Calculated properties

Task: estimate the DFT (r2SCAN) result for Al₄Nb₃O₁₆Ta (P2, no. 3).
Answer: energy relative to competing phases 13 meV/atom

Q: What does r²SCAN+rVV10 give for PbSnTe₃Yb (P3m1, no. 156) (remark: with spin-orbit coupling)?
A: The energy relative to competing phases is 52 meV/atom.

Q: What does r²SCAN+rVV10 give for As₄Ge₃MgNi (P1̄, no. 2)?
A: The energy relative to competing phases is 62 meV/atom.

Task: estimate the DFT (r2SCAN) result for CaMgO₅Rh₂ (P2₁/m, no. 11).
Answer: energy relative to competing phases 52 meV/atom and cohesive energy 5.11 eV atom⁻¹